Simulation summary

r2SCAN run on NiAl₃ in #86 finished: (ρλ)_max (worst transport axis) = 18.7 ×10⁻¹⁶ Ω m²